Simulation summary

Compound  Symmetry  System  Theory  Result
ErFe2Si2  I4/mmm, No. 139  (100) slab, t_film = 3.9 Å  PBEsol+DMFT  largest long-lived d-shell local moment in the paramagnetic state 1.149 μ_B; largest instantaneous d-shell moment m_inst 2.006 μ_B; mass enhancement factor 2.650
BaCuCrTe3  P21/m  -  PBEsol+DMFT  largest long-lived d-shell local moment in the paramagnetic state 3.442 μ_B; largest instantaneous d-shell moment m_inst 3.629 μ_B